Calculated properties

| Crystal | System | Functional | Remark | Result |
|---|---|---|---|---|
| amorphous InGaZnO₄ generated with a cooling rate of 270 K/ps | Ga atom (neighbours O at 1.88, 1.95, 1.99 and 1.99 Å; H at 1.68 Å; nearest metal Ga at 2.80 Å; 1.68 Å from the defect) at an O vacancy holding one H (charge -1; as H on metal; the missing O was bonded to 1 In, 1 Ga and 2 Zn; nearest metals Ga at 1.9 Å, In at 2.2 Å, Zn at 2.2 Å, Zn at 2.7 Å and Zn at 3.6 Å) | HSE06 ΔSCF on r²SCAN geometries | not checked against measurements; a learned potential made the glass; it may ionize in a larger cell; metals trap two of the electrons, and in HSE06 such forms are almost never as stable as charge +1; without the cell's charged background, about 0.2 eV higher per unit of positive charge | XPS chemical shift ΔEb of the Ga 2p level relative to its mean in the defect-free film -0.14 eV |
| amorphous form of Ga₂O₃ | Ga atom (with a share of the trapped electrons; neighbours O at 1.84, 1.89 and 1.93 Å; nearest metal Ga at 2.49 Å; 1.61 Å from the defect) at an O vacancy (charge 0; the missing O was bonded to 3 Ga; nearest metals Ga at 1.6 Å, Ga at 1.6 Å, Ga at 3.0 Å, Ga at 3.1 Å and Ga at 3.8 Å) | LAK ΔSCF on r²SCAN geometries | not checked against measurements; a learned potential made the glass | XPS chemical shift ΔEb of the Ga 2p level relative to its mean in the defect-free film -0.43 eV |
| gallium nitride | complex formed by a P substitutional on N and H in an interstitial position, charge -1, atom: Ga with 1 H at 1.63 Å, 3 N at 1.99 to 2.00 Å and 1 P at 2.25 Å, 1.6 Å from the defect | HSE06 ΔSCF on r²SCAN geometries | such values missed their lab check, which had only other elements | Ga 2p binding energy shift with respect to the pristine bulk -1.09 eV |